Formula & Symmetry & Case & Functional & Remark & Result \\
\hline
aluminum (100) surface, bare before adsorption, with 12.6 × 10¹⁴ S atoms/cm² adsorbed & - & removal of one surface atom as Al(g), 1.27 nm² supercell & rev-vdW-DF2//r2SCAN+rVV10 & not checked against measurements; a rebuilt layer, which a real surface needn't reach; an upper bound & removal energy at the easiest site found, with any ligands taken from the surface 3.51 eV \\
amorphous oxide of In and Zn in the atomic ratio 1:2 & - & O atom (neighbours Zn at 1.99 Å (which has 4 O), Zn at 2.01 Å (4 O), Zn at 2.01 Å (4 O), In at 2.08 Å (4 O); 2.63 Å from the defect) at an O vacancy (charge 0; the missing O was bonded to 2 In and 1 Zn; nearest metals In at 1.6 Å, Zn at 1.6 Å, In at 2.1 Å, Zn at 2.9 Å and Zn at 3.2 Å) & HSE06 ΔSCF on r2SCAN geometries & not checked against measurements; a learned potential made the glass & O 1s chemical shift in binding energy, referenced to the average of all O sites in the defect-free film -0.11 eV \\
reaction Si2Cl6* → SiCl2SiCl3* + Cl* on Si-terminated PtSi(011) (axes b < a < c) precovered with 3.8 PF3 per nm² & - & supercell area of 1.58 nm² & optB88-vdW//rev-vdW-DF2 & the same calculation in rev-vdW-DF2 missed its lab check on clean surfaces' barriers; the layer has a lower arrangement that the search missed; the surface itself rearranges; DFT didn't follow the whole path & E$_a$ from the adsorbed reactant 0.71 eV; TS energy vs. gas-phase reactant 0.00 eV \\
gaseous Si(OH)2(OMe)2 & - & name: dihydroxydimethoxysilane & binary-encounter-Bethe (BEB) theory on G0W0 levels//ωB97X-D3(BJ) & not checked against measurements & electron-impact ionisation rate coefficient for Maxwellian electrons at kT = 2 eV 1.8e-16 m³/s; electron-impact ionisation rate coefficient for Maxwellian electrons at kT = 3 eV 1.9e-15 m³/s; electron-impact ionisation rate coefficient for Maxwellian electrons at kT = 5 eV 1.5e-14 m³/s; electron-impact ionisation rate coefficient for Maxwellian electrons at kT = 10 eV 9.2e-14 m³/s \\
elemental lead & Fm$\bar{3}$m, #225 & mode I cleavage on (111), cleaved between atomic layers spaced 2.88 Å apart & r²SCAN & - & cohesive stress at a rigid separation of 1.05 Å 3.28 GPa; cohesive stress at a rigid separation of 1.4 Å 2.46 GPa; cohesive stress at a rigid separation of 1.9 Å 1.52 GPa; cohesive stress at a rigid separation of 2.6 Å 0.73 GPa; cohesive stress at a rigid separation of 3.6 Å 0.22 GPa \\
bare Pt(111) & - & ordered monolayer of the phosphonic acid C11H26NO3P (R-PO(OH)2 → RPO3H* + ½ H2, R = 11-aminoundecyl), 3.75 molecules per nm², 1 per cell & optB88-vdW on rev-vdW-DF2 geometries & not checked against measurements & reaction energy per molecule relative to the uncoated surface and gas-phase molecules (negative = favorable) -2.30 eV \\
zinc monoselenide & - & germanium at the selenium position & DD-RSH-CAM & - & nearest-neighbour Ge–Se distance, charge state +4 2.54 Å; off-center displacement of Ge (charge state +4) 1.98 Å \\
amorphous oxide of Ga and Zn in the atomic ratio 5:1 & - & O atom (bonded to 4 Ga; 2.78 Å from the defect) at an O vacancy holding one H (charge +1; as H on metal; the missing O was bonded to 3 Ga; nearest metals Ga at 1.7 Å, Ga at 2.3 Å, Ga at 2.5 Å, Ga at 2.9 Å and Ga at 3.3 Å) & LAK on r2SCAN geometries & such values missed their lab check; a learned potential made the glass & C_Q(¹⁷O) -2.27 MHz \\
wurtzite ZnO & P63mc & Ag on Zn's site next to a vacancy of Zn, charge -2, spin 1/2, about Cs symmetry, nucleus: O with 4 Zn at 1.95 to 1.98 Å, 4.75 Å from the atom with the most spin, mean of 2 alike & HSE06 & rough, as it's sensitive to the k-mesh & isotropic hyperfine parameter a for ¹⁷O -2.37 MHz; A$_{dip}$(¹⁷O) (A∥ = A$_{iso}$ + 2A_dip) -1.46 MHz \\
Cl on O's site in amorphous In-Zn oxide (In:Zn = 2:1) & - & - & HSE06 (relaxed in HSE06) & a learned potential made the glass; not checked against measurements; only 4 of 8 sites gave a value; a lower hop is often missed; one hop doesn't show how mobile it is; the sites that gave a value needn't be typical & site-to-site σ of the lowest single-hop barrier, Cl moving in charge state +1 0.96 eV \\
bare GaAs(110) & - & band of the umbrella of CH3 bonded to N (mixed with the antisymmetric deformation of CH3 bonded to Si; 2 modes per cell) at the reacting site after the step SiMe3(NMe2) → SiMe3* + NMe2*, 1.4 nm² surface cell & PBEsol & the product may have lower forms & ω$_{harm}$ (intensity-weighted mean) 1364 cm⁻¹ \\
zirconium(IV) silicate & I4$_1$/amd, #141 & vacancy–phosphorus complex (V$_\text{Zr}$–P$_\text{Si}$), q = -3 & r²SCAN & such values missed their lab check & initial-state contribution to the O 1s XPS binding-energy shift from the pristine crystal, averaged over 2 atoms 1.4 Å from the defect centre -0.84 eV; initial-state contribution to the O 1s XPS binding-energy shift from the pristine crystal, averaged over 2 atoms 2.5 Å from the defect centre -2.04 eV; initial-state contribution to the O 1s XPS binding-energy shift from the pristine crystal, averaged over 2 atoms 2.8 Å from the defect centre -0.07 eV; initial-state contribution to the O 1s XPS binding-energy shift from the pristine crystal, averaged over 2 atoms 2.9 Å from the defect centre -1.90 eV; initial-state contribution to the O 1s XPS binding-energy shift from the pristine crystal, averaged over 2 atoms 3.9 Å from the defect centre -1.78 eV; initial-state Si 2p core-level shift ΔE$_B$ with respect to the perfect crystal for the atom at 4.5 Å from the defect centre -1.29 eV \\